First-principles data

Calculations on Ga$_2$SeO$_6$ [P4$_2$/mnm] with the study of doping limits (r2SCAN, against HSE06's band edges) yield a VBM-referenced Fermi energy at the hole-doping limit of 0.56 eV, an n-type doping limit below the conduction band minimum of -0.28 eV and a minimum of the electron and hole doping limits of -0.28 eV. Calculations on MgCdZn2Se4 [I-42m] with the study of doping limits (r2SCAN+rVV10, against HSE06's band edges) yield a VBM-referenced Fermi energy at the hole-doping limit of -0.08 eV, an n-type doping limit below the conduction band minimum of -0.19 eV and a higher of the two doping limits, each measured into the gap from its band edge of -0.08 eV. With the study of doping limits (r2SCAN, against HSE06's band edges), we obtain for Li2MgGeTe4 [Pmn21] a VBM-referenced Fermi energy at the hole-doping limit of 0.59 eV, an n-type doping limit below the conduction band minimum of 0.45 eV and a minimum of the electron and hole doping limits of 0.45 eV. Calculations on GaO [Pbca] with the study of doping limits (r2SCAN, against HSE06's band edges) yield a VBM-referenced Fermi energy at the hole-doping limit of -0.10 eV and an n-type doping limit below the conduction band minimum of -0.55 eV. With the study of doping limits (r2SCAN+rVV10, against HSE06's band edges), we obtain for Ba$_4$As$_2$Te [I$\bar{4}$2d] a VBM-referenced Fermi energy at the hole-doping limit of 0.21 eV. Calculations on K$_2$GeAs$_2$ [Ibam] with the study of doping limits (r2SCAN, against HSE06's band edges) yield a VBM-referenced Fermi energy at the hole-doping limit of -0.46 eV and an n-type doping limit below the conduction band minimum of -0.33 eV. With the study of doping limits (r2SCAN, against HSE06's band edges), we obtain for LiP$_3$H$_2$ [Cc] a VBM-referenced Fermi energy at the hole-doping limit of 0.73 eV, an n-type doping limit below the conduction band minimum of 0.59 eV and a minimum of the electron and hole doping limits of 0.59 eV. Calculations on KGaO2 [Pbca] with the study of doping limits (r2SCAN, against HSE06's band edges) yield a VBM-referenced Fermi energy at the hole-doping limit of 0.70 eV and an n-type doping limit below the conduction band minimum of -0.22 eV.